Simulation summary

| compound | case | functional | remark | O 1s binding energy shift without final-state effects, relative to the O average in the defect-free film [eV] | O 1s binding energy shift in the initial-state approximation, relative to the same atom without the defect [eV] |
|---|---|---|---|---|---|
| low-density non-crystalline InGaZnO$_4$ (mass density 4.75 g/cm³) | O atom (bonded to 2 In and 2 Zn; 3.02 Å from the defect) at an O vacancy holding one H (charge +1; as H on metal; the missing O was bonded to 2 In, 1 Ga and 1 Zn; nearest metals Ga at 2.0 Å, In at 2.0 Å, In at 2.5 Å, Zn at 2.8 Å and Zn at 3.5 Å) | r²SCAN | not checked against measurements; a learned potential made the glass; without the cell's charged background, about 0.2 eV higher per unit of positive charge; with the core hole its sign may differ | 0.53 | 0.35 |